Calculated properties

transition-state theory on rev-vdW-DF2//r²SCAN+rVV10 predicts that the reaction CF3COOH → O2CCF3* + H* (opening one of the surface's Si-O bonds) on SiOCH, modeled as methylated amorphous SiO2 with 2.8 Si-CH3 and 1.4 OH per nm² (in-plane cell area 1.45 nm², pressure of the gas 10 Pa) (remark: this method missed its lab check on sticking probabilities; one patch of a glass that a learned potential made; the product can fall back, so it assumes a further step that takes 1 s; the slab may have a lower form; with estimated vibrations) has a log10 of the net rate per site in s⁻¹, ignoring competing reactions (150 °C) of -16.9, a log10 of the net rate per site in s⁻¹, ignoring competing reactions (250 °C) of -16.4, a log10 of the net rate per site in s⁻¹, ignoring competing reactions (350 °C) of -16.0 and a log10 of the net rate per site in s⁻¹, ignoring competing reactions (450 °C) of -15.8.